{"formula": "In4GaAs5", "sg": "I-4", "xc": "HSE06", "calculated band gap [eV]": 0.53, "measured": "Ga0.2In0.8As (alloy, F-43m): band gap 0.51 eV (film, 300 K, direct; epitaxial single crystal on (100) GaAs, n = 1e17-1e18 cm-3, electroreflectance)"}
{"formula": "Cs2CaCd2Se4", "sg": "C2/m", "case": "(010) in-plane biaxial strain of -1%", "xc": "DD-r²SCANH", "calculated band gap [eV]": 3.18}
{"formula": "ZnZrTa", "sg": "Cmme", "xc": "HSE06", "calculated band gap [eV]": 0.00}
{"formula": "Pt6Al2B", "sg": "Fm-3m", "xc": "HSEsol+SOC", "calculated band gap [eV]": 0.00}